First-principles data

rev-vdW-DF2//r2SCAN+rVV10 predicts that bis(cyclopentadienyl)ruthenium adsorbed on a full inhibitor layer of 3-hexyne (bound by hexyne → C6H9* + ½ H2; 3.2 per nm²), less one molecule per cell, on bare Ru(0001) (1.57 nm² cell) (remark: not checked against measurements) has a molecular adsorption energy (negative if bound) of -0.46 eV. PBEsol ΔSCF on r2SCAN+rVV10 geometries gives a C atom (bonded to 3 H and Al; C-Al 1.96 Å) of intact adsorbed AlMe2Cl on amorphous HfO2 surface at a coverage of 6.7 OH per nm² (coverage 0.84 per nm²) (remark: not checked against measurements; one small patch, and a learned potential made the glass) a shift in C 1s binding energy from that of C bonded to 3 H and Al in gas-phase dimethylaluminum chloride (DMAC) of -2.41 eV. r2SCAN gives a Ga atom (bonded to 4 O; 3.64 Å from the defect) at an O vacancy holding two H (charge 0; as two H on metals; the missing O was bonded to 4 Ga; nearest metals Ga at 1.8 Å, Ga at 2.1 Å, Ga at 2.2 Å, Ga at 2.3 Å and Ga at 3.2 Å) in non-crystalline Ga2O3 (remark: such values missed their lab check; a learned potential made the glass) a ⁷¹Ga QCC (C_Q) of -18.3 MHz and an asymmetry η_Q of the quadrupole coupling tensor of 0.16. PBEsol ΔSCF on r2SCAN+rVV10 geometries gives a Br atom (bonded to Zr, and to 2 Cu of the surface; one of 2 alike) of intact adsorbed ZrBr4 on clean Cu(111) (coverage 1.14 per nm²) (remark: not checked against measurements) a Br 3d5/2 BE shift (after adding the work function of the surface without adsorbates, reference: Br attached to Zr in ZrBr4 vapor) of -2.12 eV. optB88-vdW//rev-vdW-DF2 predicts that CH3CH2CH2* on Rh(211) (remark: the same calculation in rev-vdW-DF2 missed its lab check) has an E_form using CH4 gas and H2 gas as references of 1.11 eV. LAK on r2SCAN geometries gives an O atom (bonded to 4 In; 3.26 Å from the defect) at an O vacancy (charge 0; the missing O was bonded to 2 In, 1 Ga and 1 Zn; nearest metals Zn at 1.7 Å, Ga at 1.7 Å, In at 2.6 Å, In at 3.0 Å and In at 3.7 Å) in In-Ga-Zn oxide (amorphous, 3:2:1 metal atomic ratio) (remark: such values missed their lab check; a learned potential made the glass) a ¹⁷O QCC (C_Q) of 2.15 MHz. scalar-relativistic r2SCAN gives an isolated pair of neutral N and Sr atoms (lowest electronic state found, spin-unrestricted) a mean-square total spin ⟨S²⟩ at a distance of 1 Å of 0.75, a mean-square total spin ⟨S²⟩ at a distance of 1.1 Å of 0.75, a mean-square total spin ⟨S²⟩ at a distance of 1.2 Å of 0.75, a mean-square total spin ⟨S²⟩ at a distance of 1.3 Å of 0.75, a mean-square total spin ⟨S²⟩ at a distance of 1.4 Å of 0.75 and a mean-square total spin ⟨S²⟩ at a distance of 1.5 Å of 0.75. HSE06 predicts that V_O with added H near the a-SiO2/a-InGaZnO4 interface (3.3 Å into the amorphous InGaZnO4 from interface 1) (remark: one site in one model) has a total spin magnetisation in charge state +1 of 0.00 μB, a shortest interatomic distance from the H atom to a bonded neighbour, In, charge state +1 of 1.765 Å and an IAO atomic charge of H for the defect in charge state +1 of -0.23 e. r2SCAN-D4//ωB97X-D3(BJ) gives the product-side complex on the gas-phase pathway from MoCl5 + SiH(OSiH3)3 to MoHCl4 + SiCl(OSiH3)3 (doublet; second reactant: a molecular model of a hydride; surface modeled: silica) (remark: not checked against measurements) a 298 K enthalpy referenced to the isolated reactants of -59.6 kJ/mol. CCSD(T)//ωB97X-D3(BJ) gives gaseous ScH(vinyl)2 (name: hydridodivinylscandium) (remark: not checked against measurements) a vertical ionisation energy (VIE) of 9.29 eV, an adiabatic ionisation energy to the rearranged cation of 6.05 eV, a VEA of 0.12 eV, an adiabatic EA (anion rearranges during geometry optimization) of 0.32 eV and a vertical photodetachment energy of the anion in its rearranged form of 0.71 eV. harmonic transition-state theory on RPBE//rev-vdW-DF2 predicts that the reaction HF* → F* + H* on Si-terminated tetragonal MoSi2(112) precovered with 14.5 F per nm² (1.24 nm² cell) (remark: the surface itself rearranges; an adsorbed state may be short-lived; the layer has a lower arrangement that the search missed; the layer rearranges into a higher form than its reference, and a lower one may exist; may include a further rebuilding of the surface) has a 200 °C forward rate constant, log10(k/s⁻¹) of 0.9, a 300 °C forward rate constant, log10(k/s⁻¹) of 2.8 and a 400 °C forward rate constant, log10(k/s⁻¹) of 4.1. r2SCAN+rVV10 gives the reaction Si-O + H2 → Si-H + H-O of one molecule with one Si-O bond in glassy SiO2 (at one 1.65 Å bond picked for a low transition state, with the attacked Si bonded to 4 O, and the leaving O to 2 Si at an angle of 157° to the bond) (remark: a learned potential made the glass) a ZPVE contribution to the reactant-complex energy (w.r.t. the infinitely separated molecule and glass) of 0.09 eV, a ZPE correction to the TS energy (relative to the gas-phase molecule and the empty glass) of 0.12 eV and a ΔE_ZPE for the reaction (starting from the free gas and the empty glass) of 0.27 eV. PBE0-D3(BJ) on r2SCAN+rVV10 geometries gives the reaction B-O + HF → B-F + H-O of one molecule with one B-O bond in borophosphosilicate glass with three B and two P to 14 Si (modelled as Si28B6P4O75) (at one 1.35 Å bond picked as typical, with the attacked B bonded to 3 O, and the leaving O to 1 B and 1 Si at an angle of 142° to the bond) (remark: barely checked against measurements; the glass is a bond-switching model; probably about 0.2 eV too low, to judge by coupled cluster on molecules; the highest of 2 saddles) a TS energy (relative to the isolated molecule and bare glass) of 0.91 eV and a ΔE‡ relative to the molecule's lowest minimum beside the bond of 1.27 eV. PBE0-D3(BJ)/SMD//B3LYP-D4 predicts that hydrolysis of the Si–N bond in the silicon nitride cluster model Si(NHSiH3)2(OH)-NHSiH3 by water in aqueous solution (3 further explicit waters, in pure water, an alternative to the lowest path found, associative path) (remark: this method missed its lab check; ωB97M-V's Si-N barriers are far below those from measured etch rates) has a Gibbs energy of activation at 25 °C taken as the largest increase from the reactants or any preceding minimum of 103.3 kJ/mol. ωB97X-D3(BJ) gives gaseous IrCp(CO)(SMe2)⁻ (doublet, in loosely held pieces, anion of: carbonyl(cyclopentadienyl)(dimethyl sulfide)iridium) (remark: the ion is at best metastable) a shortest Ir–C interatomic distance of 1.800 Å and an iridium–sulfur distance of 4.698 Å. HSE06 predicts that B on Sc's site next to a vacancy of Sc in cubic Sc2O3 (space group Ia-3) (in the lowest form on its migration path) (remark: a rival form or path lies close; not checked against measurements) has a charge-state -3 relaxation volume, Fermi level pinned to the valence band edge of 8.3 Å^3 and an Ω_rel for q = -3 with E_F at the conduction-band minimum of 4.4 Å^3. r2SCAN-D4/SMD//B3LYP-D4 with no outer waters and a literature proton hydration energy gives the ionization equilibrium [FeCl(H2O)5]⁺ ⇌ H⁺ + [FeCl(OH)(H2O)4] in aqueous media (remark: the same calculation in ωB97M-V/SMD missed its lab check; the method's mean absolute error on like measurements is 4.0 log units) a pKa (25 °C) of 10.1. r2SCAN predicts that an O atom (bonded to 2 Ga and 2 Zn; 3.41 Å from the defect) at interstitial H (charge +1; as a hydroxyl; nearest metals Ga at 2.5 Å, Zn at 2.5 Å, Ga at 2.7 Å, Ga at 3.4 Å and In at 3.4 Å) in amorphous InGaZnO4 (cooled at 270 K/ps) (remark: not checked against measurements; a learned potential made the glass; without the cell's charged background, about 0.2 eV higher per unit of positive charge; with the core hole its sign may differ) has an O 1s binding energy shift without final-state effects, relative to the O average in the defect-free film of 0.94 eV and an initial-state O 1s core-level binding energy shift relative to the same atom in the defect-free structure of 0.12 eV. ωB97M-V//r2SCAN+rVV10 predicts that butane adsorbed on hydroxylated α-Al2O3(0001), with 15.3 bridging OH per nm² (coverage 0.73 per nm², intact) (remark: not checked against measurements) has an energy of adsorption, negative when adsorption is favorable of -0.46 eV. r2SCAN + transition-state theory with r2SCAN vibrations predicts that hexagonal Pd2Si (palladium silicide) (space group P-62m) (0.2 at.% excess Pd) (remark: this method missed its lab check on diffusion in compounds; the crystal distorts easily, so it may depend on the cell; a lower path may exist) has a local Arrhenius slope −k_B ∂ln D/∂(1/T) at 300 °C for net-transport, non-tracer D of Pd within the basal plane of 0.44 eV and an activation volume for Pd diffusion perpendicular to the c axis, net transport rather than tracer of 0.11 atomic volumes. HSE06 on r2SCAN+rVV10 geometries gives V_O at the 180° (010) domain wall in orthorhombic Pca2_1 Hf0.5Zr0.5O2 (with the tetragonal pattern reversed and the polar layers in register, which is locally Pbca, cations ordered in planes that alternate along c, at +1% biaxial strain across the polar axis, charge 0, defect at (0.25, 0.75, 0.25) of the non-polar parent's cell, 3-fold O site, one defect per 53 Å² of wall, wall moving with oxygen crossing the cation plane) (remark: not checked against measurements) an energy barrier for the domain wall to step through the defect in the easier direction of 0.837 eV, a harder-direction activation barrier for a domain-wall step across the defect of 0.883 eV, a ΔE_barrier for the DW to pass the defect, overall, easier direction of 0.928 eV, a highest overall energy barrier for domain-wall motion past the defect in the harder direction of 0.937 eV and a DW migration barrier, defect-free, same wall area of 0.897 eV. r2SCAN ΔSCF gives a Ga atom (neighbours O at 1.87, 1.90, 1.94 and 1.99 Å; H at 1.69 Å; nearest metal In at 3.10 Å; 1.69 Å from the defect) at interstitial H (charge -1; as H on metal; nearest metals Ga at 1.7 Å, In at 2.0 Å, In at 2.7 Å, Ga at 3.0 Å and In at 3.6 Å) in amorphous In-Ga oxide (In:Ga = 1:1) (remark: not checked against measurements; a learned potential made the glass; usually not the lowest form at this charge; without the cell's charged background, about 0.2 eV higher per unit of positive charge) a Ga 2p core-level binding energy shift relative to the Ga average in the defect-free film of -0.58 eV. B2GP-PLYP-D3(BJ)//ωB97X-D3(BJ) gives the gas-phase dissociative electron attachment e⁻ + SiHMeCl2 → SiHCl2⁻ + CH3 (remark: not checked against measurements) a 0 K thermochemical threshold energy of 1.62 eV. B3LYP-D4/C-PCM with no outer waters predicts that [Fe(C2H3O2)2(H2O)4]+ in aqueous media (octahedral, sextet, ligand bound by 2 carboxyl O; ligand, in any protonation state: acetate) has a Fe–O(carboxyl) distance of 1.950 Å, a shortest iron–water bond length of 2.071 Å and a greatest iron–oxygen bond length to an aqua ligand of 2.109 Å.